Calculated properties

Task: estimate the PBEsol result for CaMg<sub>2</sub>As<sub>2</sub> (#164) (+1.5% (0001) biaxial strain).
Answer: strain normal to the (0001) plane -0.931 %

Task: estimate the PBEsol result for wurtzite ZnO (P63mc) (+2% biaxial strain in the (0001) plane).
Answer: strain normal to the (0001) plane -2.140 %

Task: estimate the PBEsol result for delafossite CuAlO2 (R-3m) (-2% biaxial strain in the (0001) plane).
Answer: strain normal to the (0001) plane 0.644 %

Task: estimate the PBEsol result for BeZnS<sub>2</sub> (#156) (-1.5% (0001) biaxial strain).
Answer: strain normal to the (0001) plane 0.730 %

Q: What does r2SCAN give for rhombohedral germanium telluride (-2% (0001) biaxial strain)?
A: The strain normal to the (0001) plane is 2.647 %.

Q: What does PBEsol give for YGaN<sub>2</sub> (#156) (-2% (0001) biaxial strain)?
A: The strain normal to the (0001) plane is 2.229 %.

Q: What does PBEsol give for GaBP<sub>2</sub> (#156) (+3% (0001) biaxial strain)?
A: The strain normal to the (0001) plane is -0.764 %.

Task: estimate the PBEsol result for hexagonal gallium nitride (-0.75% (0001) biaxial strain) (remark: doubtful).
Answer: strain normal to the (0001) plane 0.381 %

Q: What does PBEsol give for rhombohedral aluminum fluoride (+1.5% (0001) biaxial strain)?
A: The strain normal to the (0001) plane is -0.467 %.

Q: What does PBEsol give for InAlN2 (R3m) (+1.5% biaxial strain in the (0001) plane)?
A: The strain normal to the (0001) plane is -0.763 %.

Task: estimate the PBEsol result for delafossite silver indium oxide (+3% (0001) biaxial strain).
Answer: strain normal to the (0001) plane -1.680 %

Q: What does PBEsol give for B2NP (P3m1) (+0.75% biaxial strain in the (0001) plane)?
A: The strain normal to the (0001) plane is -0.134 %.

Task: estimate the PBEsol result for dibarium nitride (Ba<sub>2</sub>N) (#166) (+2% (0001) biaxial strain).
Answer: strain normal to the (0001) plane -0.645 %

Q: What does PBEsol give for SrGaSnH (#156) (-0.8% (0001) biaxial strain)?
A: The strain normal to the (0001) plane is 0.596 %.

Task: estimate the PBEsol result for boron subphosphide (B<sub>6</sub>P) (#166) (-1.2% (0001) biaxial strain).
Answer: strain normal to the (0001) plane 0.481 %

Q: What does PBEsol give for CaAlSiH (#156) (-3% (0001) biaxial strain)?
A: The strain normal to the (0001) plane is 2.970 %.

Q: What does PBE+D3(BJ) give for cadmium chloride (CdCl<sub>2</sub>) (#166) (-1.2% (0001) biaxial strain)?
A: The strain normal to the (0001) plane is 1.162 %.

Q: What does PBEsol give for 1T-palladium ditelluride (+2.4% (0001) biaxial strain)?
A: The strain normal to the (0001) plane is -2.856 %.

Task: estimate the PBEsol result for ScAlN<sub>2</sub> (#156) (-1.5% (0001) biaxial strain).
Answer: strain normal to the (0001) plane 2.094 %

Task: estimate the r2SCAN result for NaNCO (#160) (+2.4% (0001) biaxial strain).
Answer: strain normal to the (0001) plane -1.145 %

Task: estimate the PBEsol result for Ga<sub>2</sub>AlN<sub>3</sub> (#156) (-1% (0001) biaxial strain).
Answer: strain normal to the (0001) plane 0.425 %

Q: What does PBEsol give for MgZnSSe (#156) (-1.5% (0001) biaxial strain)?
A: The strain normal to the (0001) plane is 1.085 %.

Task: estimate the PBEsol result for magnesite (magnesium carbonate) (-1% (0001) biaxial strain).
Answer: strain normal to the (0001) plane 0.834 %

Task: estimate the r2SCAN result for wurtzite SiGe (+3.6% (0001) biaxial strain).
Answer: strain normal to the (0001) plane -0.785 %